At the SCAN+rVV10 level, NiScSrAs2 in No. 119 shows a density of states within about 0.2 eV of the Fermi energy of 0.611 states/eV per atom.